{"compound": "Hg1 I3 Li1", "space_group": "Cmc2_1, no. 36", "system": "(100) facet", "method": "r2SCAN+rVV10", "γ_surf [J/m2]": 0.2}
{"compound": "As1 Cu2", "space_group": "P4/nmm, no. 129", "system": "(100) facet", "method": "DFT (r2SCAN)", "γ_surf [J/m2]": 0.8}
{"compound": "Ca4Zr3TiO12", "space_group": "I4mm", "system": "(310) surface", "method": "r2SCAN+rVV10", "remark": "perhaps lowered by a distortion", "γ_surf [J/m2]": 1.4}
{"compound": "Ba3 Pt8 Tl1", "space_group": "R3m, no. 160", "system": "(01-12) facet", "method": "DFT (r2SCAN)", "γ_surf [J/m2]": 1.0}